r2SCAN+rVV10 gives a surface O atom (bonded to H and Si, and to Al of the adsorbate; 3.4 Å below the adsorbate-free surface's top heavy atom) beside intact adsorbed AlMe3 on (101) face of alpha-cristobalite SiO2 with 2.4 O-bound trimethylsilyl groups and 2.4 OH groups per square nanometre (adsorbate coverage of 0.61 per nm²) (remark: one of several forms of this termination) a bond distance R(O–H) of 0.97 angstrom, a bond distance R(O–Si) of 1.67 angstrom and an oxygen–aluminum bond distance to the adsorbate of 2.01 angstrom. r2SCAN+rVV10 gives a surface O atom (bonded to H and Ga, and to Hf of the adsorbate; 0.8 Å above the adsorbate-free surface's top heavy atom) beside the adsorbed product of the step O-H* + HfCl4 → O-HfCl3* + HCl on amorphous InGaZnO4 bearing 6.9 OH groups per square nanometer (adsorbate coverage of 0.86 per nm²) (remark: one small patch, and a learned potential made the glass; the surface is metastable, as it has a lower form; the product may have lower forms) a bond distance R(O–H) of 0.96 angstrom, a bond distance R(O–Ga) of 1.91 angstrom and an oxygen–hafnium bond distance to the adsorbate of 2.13 angstrom. r2SCAN+rVV10 predicts that a surface O atom (bonded to H and Al, and to Si of the adsorbate; 0.2 Å below the adsorbate-free surface's top heavy atom) beside intact adsorbed SiF2 on amorphous Al2O3 with 7.2 OH per nm² (coverage 0.90 per nm²) (remark: one small patch, and a learned potential made the glass; the surface is metastable, as it has a lower form; a bond of the surface opens) has a bond distance R(O–H) of 0.96 angstrom, a bond distance R(O–Al) of 1.85 angstrom and an oxygen–silicon bond distance to the adsorbate of 1.85 angstrom. r2SCAN+rVV10 gives a surface O atom (bonded to H and Hf, and to Ta of the adsorbate; 0.1 Å above the adsorbate-free surface's top heavy atom) beside intact adsorbed Ta(NMe2)5 on hydroxylated (-111) surface of monoclinic HfO2 with 2.3 terminal and 2.3 bridging OH groups per nm² (adsorbate coverage of 0.76 per nm²) (remark: at best metastable, as a reacted form is lower) a bond distance R(O–H) of 0.97 angstrom, a bond distance R(O–Hf) of 2.09 angstrom and an oxygen–tantalum bond distance to the adsorbate of 2.29 angstrom.